Simulation summary

[r²SCAN+rVV10] vacuum-separated ZrO2 (111) slab containing 2 cation planes and constructed from the non-centrosymmetric orthorhombic structure (space group Pca2_1), polar axis c, with 4 × (O replaced by 2 F) on each face per 46 Å² cell, faces named by its polarization as cut (remark: not checked against measurements; the film left that phase as it relaxed, and what it became depends on the search; the phase may yet survive in DFT): average bond length of 4-fold coordinated O at the negative polar surface = 2.20 Å, mean atoms-in-molecules (AIM) charge per O atom bonded to 4 cations at the negative (P−) polar face = -1.34 e
[r²SCAN+rVV10] unsupported 6-cation-layer slab model of the (11-20) surface of α-Al2O3 (corundum, R-3c), indexed on a 4.8 × 4.8 × 13.0 Å cell, with 1 × (3 O replaced by 2 N) on each face per 36 Å² cell (remark: not checked against measurements): ⟨M–O⟩ bond length of 4-coordinated surface O atoms = 1.94 Å, mean Bader charge q_B of μ_4-O at the surface = -1.69 e